First-principles data

| compound | case | method | remark | segregation energy relative to a substitutional site in bulk Mo (negative = favorable segregation) [eV] |
|---|---|---|---|---|
| Sc segregant at the Σ3 (111)[1-10] STGB in bcc Mo | substitutional at the most open Mo site, one solute per 0.69 nm² | r2SCAN meta-GGA | this method missed its lab check | -0.45 |